Simulation summary

We ran HSE on the (11-20) face of yttrium hafnium nitride YHf2N3 in P-3m1 (6.5 Å thick layer) and found that its density of states within about 0.2 eV of the Fermi energy is 0.310 states/eV per atom. When the (100) face of sodium iron antimonide NaFe2Sb2 in I4/mmm (5.2 Å thick layer) is calculated with GGA-PBEsol, the density of states within about 0.2 eV of the Fermi energy is 0.549 states/eV per atom, the spin polarization P close to the Fermi level is -4.60 % and the max. atomic spin moment ms is 2.452 μ_B. When Heusler AlPd2Sc is calculated with mBEEF, the density of states within about 0.2 eV of the Fermi energy is 0.440 states/eV per atom and the Fermi velocity averaged over the Fermi surface is 6.919 10⁵ m/s. We ran vdW-DF3-opt2 on the (010) face of Sr-Cu compound Sr2Cu in C2/m (4.3 Å thick layer) (remark: doubtful) and found that its density of states within about 0.2 eV of the Fermi energy is 0.738 states/eV per atom. When Hf2ZrC2N in P-3m1 is calculated with TASK, the density of states within about 0.2 eV of the Fermi energy is 0.141 states/eV per atom. We ran WC on the (001) face of Sr-Ag compound Sr8Ag in I4/mmm (8.8 Å thick layer) (remark: doubtful) and found that its density of states within about 0.2 eV of the Fermi energy is 0.737 states/eV per atom. When the (001) surface of EuPtGe in P213 (12.9 Å film) is calculated with HSE, the density of states within about 0.2 eV of the Fermi energy is 0.374 states/eV per atom, the spin polarization P close to the Fermi level is 9.09 % and the max. atomic spin moment ms is 6.969 μ_B. We ran r²SCAN+SOC on the V-Mo compound V4Mo5 in I4/mmm and found that its density of states within about 0.2 eV of the Fermi energy is 0.654 states/eV per atom. When the (10-10) face of Ca-Mg-Rh compound Ca2MgRh3 in P6_3/mmc (4.7 Å thick layer) is calculated with r²SCAN+rVV10, the density of states within about 0.2 eV of the Fermi energy is 0.955 states/eV per atom. When the (110) face of V-Fe-Ga compound V4Fe5Ga in P4/mmm (6.0 Å thick layer) is calculated with r²SCAN (remark: doubtful), the density of states within about 0.2 eV of the Fermi energy is 0.862 states/eV per atom, the spin polarization P close to the Fermi level is -28.98 % and the max. atomic spin moment ms is 2.244 μ_B. We ran r²SCAN on the (110) surface of V2NbTa2C5 in I4/mmm (8.7 Å film) and found that its density of states within about 0.2 eV of the Fermi energy is 0.496 states/eV per atom. We ran MGGAC on the Mn-Pt compound MnPt5 in Cmmm and found that its density of states within about 0.2 eV of the Fermi energy is 0.660 states/eV per atom, its spin polarization P close to the Fermi level is 24.41 % and its max. atomic spin moment ms is 4.102 μ_B. When the (100) face of strontium copper chromium arsenide SrCuCrAs2 in I-4m2 (8.0 Å thick layer) is calculated with r²SCAN+rVV10, the density of states within about 0.2 eV of the Fermi energy is 0.335 states/eV per atom, the spin polarization P close to the Fermi level is 99.99 % and the max. atomic spin moment ms is 3.388 μ_B. When CaAuInGa in C2/m is calculated with r²SCAN, the density of states within about 0.2 eV of the Fermi energy is 0.293 states/eV per atom. We ran LDA on a (110) thin film of GaO (gallium monoxide) (thickness ~9 Å, In replacing the outermost Ga atoms) (remark: doubtful: a missing or small moment may come from starting with too little spin, or none) and found that its density of states within about 0.2 eV of the Fermi energy is 0.348 states/eV per atom. When the vanadium silicide V3Si2 in P4/mbm is calculated with LDA, the density of states within about 0.2 eV of the Fermi energy is 0.909 states/eV per atom.